Computed values

Formula & Symmetry & System & Functional & Result & experimental value \\
\hline
rhombohedral sodium tantalum nitride (NaTaN2) & #166 & - & HSE06 & calculated smallest valence-to-conduction band separation at the same k-point 2.92 eV & - \\
cubic nickel boride (Ni23B6) & #225 & - & r²SCAN & shear elastic modulus 97 GPa; E-modulus 256 GPa & - \\
triclinic rubidium osmium oxide (Rb2Os2O9) & #2 & - & r²SCAN & volume per atom 17.1 Å³ per atom & - \\
ZnSe & P-3m1 & - & r²SCAN+rVV10 & E_f -0.60 eV/atom & ZnSe (F-43m): formation enthalpy = -163 kJ/mol (298 K) \\
L12 triiron aluminide & #221 & - & r²SCAN & maximum local moment m_max 2.58 Bohr magnetons; μ_0M_s 1.74 T; Fermi-level spin polarization magnitude 48 %; ferromagnetic stabilization energy relative to the lowest competing magnetic order 136 meV per magnetic atom & Fe3Al (bcc, CsCl superlattice): ordered moment = 2.14 μB (for Fe, Fe II site); Fe3Al (phase not stated): saturation magnetisation = 1.4 T (13 wt% Al) \\
CsTb7Ni4Cu12Si14As2 & P4/mmm & - & r²SCAN & D_calc 7.05 g/cm3; energy relative to the most stable decomposition products 35 meV atom⁻¹; total density of states (TDOS) at EF 0.36 per eV per atom & - \\
rhombohedral nickel gallium silicide (Ni7Ga4Si3) & #146 & - & r²SCAN & bulk modulus 181 GPa & - \\
orthorhombic Zn2OH(OH) & #31 & neutral vacant Zn site & r²SCANh & change in total cell magnetization due to one vacancy 0.00 Bohr magnetons & - \\
tetragonal Cs2Hg intermetallic & #136 & - & r²SCAN & net magnetization 0.00 μB/atom & - \\
hexagonal BaZn(BO3)F & #174 & - & r²SCAN & donor level depth EC − ED (hydrogenic model) 122.63 meV; hydrogenic donor radius 6.6 angstrom; total (electronic + ionic) dielectric constant ε0 for screening of a point charge 9.7 & - \\
NdGeC6 & P6/mmm & - & r²SCAN+D4 & shear elastic modulus 74 GPa; E-modulus 187 GPa & - \\
triclinic mercury vanadium oxide (HgVO3) & #2 & - & a fit to the RPA's screening (on r²SCAN's bands) & screening parameter μ 1.35 Å⁻¹ & - \\